DFT results

## Ir(111) with a quarter monolayer of O adsorbed at fcc hollows in a (2×2) pattern, surface Ir atom (bonded to 9 Ir, and to P of the adsorbate; 1.1 Å below the adsorbate-free surface's top heavy atom) beside reacted PCl3 (split into Cl2P (on Ir and O) and Cl (on Ir)), adsorbate coverage of 0.98 per nm²
r²SCAN on r²SCAN+rVV10 geometries results
remark: other products may be lower
Ir Bader charge (ground state): -0.12 e
QTAIM charge of Ir in the presence of the core hole, including the hole's charge: -0.27 e